DFT results

crystal & space group & system & functional & result \\
\hline
ZrN & Fm$\bar{3}$m, no. 225 & beryllium interstitial & DFT (r2SCAN) & partial charge on beryllium from Bader analysis 1.65 e; local magnetic moment on Be 0 μ_B; relaxation volume 7.7 Å3; shortest Be-N interatomic distance 1.78 Å; shortest Be-Zr interatomic distance 2.27 Å \\
Ti$_{2}$AlN & P6$_{3}$/mmc, no. 194 & vacancy-mediated beryllium diffusion, on Al's site, paired with a vacancy of Al & DFT (r2SCAN) & QTAIM charge of Be in the ground-state configuration -0.50 e; magnetic moment of Be in the lowest-energy state 0 μ_B; ΔV$_{rel}$ (ground state) -3.1 Å3; d$_{min}$(Be-Ti) in the lowest-energy configuration 2.80 Å; d$_{min}$(Be-Al) in the lowest-energy configuration 2.91 Å \\